We ran transition-state theory on rev-vdW-DF2//r²SCAN+rVV10 on the reaction Mo(cht)(CO)3 → Mo(cht)(CO)3* (between the inhibitors; Mo(cht)(CO)3 = tricarbonyl(cycloheptatriene)molybdenum) at a full inhibitor layer of 3-hexyne (bound by hexyne → C6H9* + ½ H2; 3.4 per nm²), less one molecule per cell, on clean tungsten (110) surface (cell footprint 1.48 nm², gas pressure set to 10 Pa) (remark: not checked against measurements; from a constrained structure, not a true saddle; the top may be a constrained point on the way into the layer; with estimated vibrations) and found that its Arrhenius activation energy referenced to the adsorbed state at 250 °C is 0.61 eV, its log10 of the forward rate constant from the adsorbed state (s⁻¹) at 250 °C is 7.6, its log10 of the back-reaction rate constant in s⁻¹ at 250 °C is -15.2 and its decadic logarithm of the reaction probability per incident molecule at 250 °C is -6.9. We ran transition-state theory on rev-vdW-DF2//r²SCAN+rVV10 on the reaction O-[C6H15Si]* + MoCl5 → O-MoCl4* + [C6H15Si]Cl at a full inhibitor layer of butyl(dimethylamino)dimethylsilane (bound by SiMe2(nBu)(NMe2) + H* → SiC6H15* + C2H7N; 2.7 per nm²) on non-crystalline Al2O3 with 7.2 surface OH groups per square nanometer (cell footprint 1.11 nm², gas pressure set to 10 Pa) (remark: not checked against measurements; an unconfirmed saddle; one patch of a glass that a learned potential made; the slab has a lower form; with estimated vibrations) and found that its Arrhenius activation energy referenced to the adsorbed state at 400 °C is 1.80 eV, its log10 of the forward rate constant from the adsorbed state (s⁻¹) at 400 °C is -3.2, its log10 of the back-reaction rate constant in s⁻¹ at 400 °C is 4.0 and its decadic logarithm of the reaction probability per incident molecule at 400 °C is -16.5. We ran transition-state theory on rev-vdW-DF2//r²SCAN+rVV10 on the reaction O-H* + MoO2Br2 → O-MoO2Br* + HBr on SiOCH model surface of methylated a-SiO2 (2.8 Si-CH3/nm², 1.4 OH/nm²) (cell footprint 1.45 nm², gas pressure set to 10 Pa) (remark: this method missed its lab check on sticking probabilities; one patch of a glass that a learned potential made; the slab may have a lower form) and found that its Arrhenius activation energy referenced to the adsorbed state at 250 °C is 0.75 eV, its log10 of the forward rate constant from the adsorbed state (s⁻¹) at 250 °C is 5.1, its log10 of the back-reaction rate constant in s⁻¹ at 250 °C is 7.0 and its decadic logarithm of the reaction probability per incident molecule at 250 °C is -7.4. When the reaction [C5H7O2]* + Hf(MeCp)2Me(OMe) → Me* + [C5H7O2]Hf(MeCp)2(OMe)* (Hf(MeCp)2Me(OMe) = methoxo(methyl)bis(methylcyclopentadienyl)hafnium) at a full inhibitor layer of acetylacetone (enol) (bound by Hacac + OH* → C5H7O2* + H2O; 3.3 per nm²) on amorphous HfO2 with 6.7 OH per nm² (1.19 nm² cell, gas at 10 Pa) is calculated with transition-state theory on ωB97M-V//r²SCAN+rVV10 (remark: not checked against measurements; an unconfirmed saddle; one patch of a glass that a learned potential made; with estimated vibrations), the Arrhenius activation energy referenced to the adsorbed state at 250 °C is 2.06 eV, the log10 of the forward rate constant from the adsorbed state (s⁻¹) at 250 °C is -9.0 and the lg(r_f / s⁻¹) per site, reverse reaction excluded, T = 250 °C is -16.5. When the reaction AlH3(NMe3) → AlH2(NMe3)* + H* (AlH3(NMe3) = trihydrido(trimethylamine)aluminium) at a full inhibitor layer of aniline (bound by aniline → C6H6N* + ½ H2; 1.9 per nm²) on clean ruthenium (0001) surface (cell footprint 1.57 nm², gas pressure set to 10 Pa) is calculated with transition-state theory on rev-vdW-DF2//r²SCAN+rVV10 (remark: not checked against measurements; with estimated vibrations), the Arrhenius activation energy referenced to the adsorbed state at 250 °C is 0.21 eV, the log10 of the forward rate constant from the adsorbed state (s⁻¹) at 250 °C is 11.1 and the decadic logarithm of the reaction probability per incident molecule at 250 °C is 0.0. When the reaction O-H* + HfCl4 → O-HfCl3* + HCl on TiN(111) with a full monolayer of O at the next-layer N lattice sites and 1/3 ML H bonded to O (cell footprint 0.93 nm², gas pressure set to 10 Pa) is calculated with transition-state theory on rev-vdW-DF2//r²SCAN+rVV10 (remark: this method missed its lab check on sticking probabilities; a higher saddle may lie on the way; includes a surface proton's move; other bonds change too), the Arrhenius activation energy referenced to the adsorbed state at 250 °C is 0.18 eV and the log10 of the forward rate constant from the adsorbed state (s⁻¹) at 250 °C is 10.8. We ran transition-state theory on optB88-vdW//r²SCAN+rVV10 on the reaction [C5H7O2]* + Hf(NEtMe)4 → NEtMe* + [C5H7O2]Hf(NEtMe)3* (Hf(NEtMe)4 = tetrakis(ethylmethylamido)hafnium) at a full inhibitor layer of acetylacetone (enol) (bound by Hacac → C5H7O2* + ½ H2; 2.7 per nm²), less one molecule per cell, on clean copper (111) surface (cell footprint 1.48 nm², gas pressure set to 10 Pa) (remark: not checked against measurements; from a constrained structure, not a true saddle; with estimated vibrations) and found that its Arrhenius activation energy referenced to the adsorbed state at 250 °C is 0.06 eV, its log10 of the forward rate constant from the adsorbed state (s⁻¹) at 250 °C is 11.9 and its lg(r_f / s⁻¹) per site, reverse reaction excluded, T = 250 °C is 4.1. We ran transition-state theory on rev-vdW-DF2//r²SCAN+rVV10 on the reaction [C2F3O2]* + Mo(CO)6 → [C2F3O2]Mo(CO)5* + CO at a full inhibitor layer of CF3COOH (bound by CF3COOH + NH2* → C2O2F3* + NH3; 3.4 per nm²), less one molecule per cell, on NH2/NH-terminated amorphous Si3N4 (4.3 NH2/nm², 4.3 NH/nm²) (cell footprint 1.16 nm², gas pressure set to 10 Pa) (remark: not checked against measurements; its edge-sharing tetrahedra may be unusually reactive; one patch of a glass that a learned potential made; the slab has a lower form; with estimated vibrations) and found that its Arrhenius activation energy referenced to the adsorbed state at 250 °C is 1.49 eV, its log10 of the forward rate constant from the adsorbed state (s⁻¹) at 250 °C is -1.5, its log10 of the back-reaction rate constant in s⁻¹ at 250 °C is 8.1 and its decadic logarithm of the reaction probability per incident molecule at 250 °C is -13.9. When the reaction O-H* + Ru(tmm)(CO)3 → O-Ru(CO)3(tmm·H)* (Ru(tmm)(CO)3 = tricarbonyl(trimethylenemethane)ruthenium) on non-crystalline TiO2 with 4.1 surface OH groups per square nanometer (cell footprint 1.46 nm², gas pressure set to 10 Pa) is calculated with transition-state theory on r²SCAN+rVV10 (remark: this method missed its lab check on sticking probabilities; one patch of a glass that a learned potential made), the Arrhenius activation energy referenced to the adsorbed state at 250 °C is 1.09 eV, the log10 of the forward prefactor in s⁻¹ at 250 °C, with the adsorbed state as the initial state is 12.4, the log10 of the forward rate constant from the adsorbed state (s⁻¹) at 250 °C is 1.9, the log10 of the back-reaction rate constant in s⁻¹ at 250 °C is -0.3 and the lg(r_f / s⁻¹) per site, reverse reaction excluded, T = 250 °C is -4.1. When the reaction O-H* + SiMe3(NMe2) → O-SiMe3* + HNMe2 (SiMe3(NMe2) = (dimethylamino)trimethylsilane) on amorphous InGaZnO4 with 6.9 OH per nm² (1.16 nm² cell, gas at 10 Pa) is calculated with transition-state theory on HSE06-D3(BJ)//r²SCAN+rVV10 (remark: r2SCAN+rVV10 missed its lab check on sticking probabilities; one patch of a glass that a learned potential made; the slab has a lower form), the Arrhenius activation energy referenced to the adsorbed state at 250 °C is 0.75 eV, the log10 of the forward rate constant from the adsorbed state (s⁻¹) at 250 °C is 5.4, the log10 of the back-reaction rate constant in s⁻¹ at 250 °C is -1.7 and the decadic logarithm of the reaction probability per incident molecule at 250 °C is -4.4.